Calculated properties

compound	space group	method	result
ordered Zr0.5Ti0.5MnGe	#38	r²SCAN	formation energy per atom -0.63 eV atom⁻¹
Ca2GaSnN3	#12	r²SCAN	formation energy per atom -0.69 eV atom⁻¹
Sn3O4	P42/mbc	r²SCAN+rVV10	elastic shear modulus 17 GPa; elastic modulus (E) 48 GPa
Sr2Sc2O5	#12	DD-r²SCANH with spin-orbit coupling	DD-r²SCANH direct–fundamental gap difference Eg,dir − Eg 0.02 eV